At the r2SCAN level, CSc4Sn2 (I4/mmm) shows a lattice parameter a of 4.451 angstrom and a c-axis lattice parameter of 14.95 angstrom.

According to HSE06, Bi substituting for Sn in ZrSnS4 (Pmn21) (1 in 4) has a computed energy gap between occupied and unoccupied states of 0.000 eV.

According to LDA, C7Si5Ti2 (R3m) (remark: doubtful: it includes the strain energy of another functional's geometry) has a ΔHf of -0.2 eV atom⁻¹.

According to r2SCAN+rVV10, Al substituting for Ge in a sheet of GeSe (11.1% Al) (remark: doubtful) has an E_vac − EF of 3.5 eV.

According to SevenNet-l3i5+D3(BJ) (machine-learned potential), chlorine on the oxygen site (Cl(O)) (site 1 of 2) in Ca2Na3O6Ta (Fddd) (1 out of 12) has an energy of substitution of 3.3 eV.

At the PBEsol level, molybdenum on the titanium site (Mo(Ti)) (site 5 of 5) in HfN7NbTi5 (Imm2) (Mo doping level: 20%) shows a density of states within about 0.4 eV of the Fermi energy of 0.420 states/eV per atom.

At the HSE06 level, Cl substituting for C (site 2 of 2) in graphite (C) (P63/mmc) (2.78% Cl) (remark: doubtful: a missing or small moment may come from starting with too little spin, or none) shows a total magnetic moment per cell of 0.000 Bohr magnetons and a maximum site-projected spin moment of 0.000 Bohr magnetons.

According to HSE06, hafnium on the zirconium site (Hf(Zr)) in S3Sc2Zr (P6_3/mmc) (1 out of 6) (remark: doubtful: the cells may differ in a second way, such as a distortion that only some of them made, so their differences needn't come from the stated change) has an energy of substitution of 0.4 eV.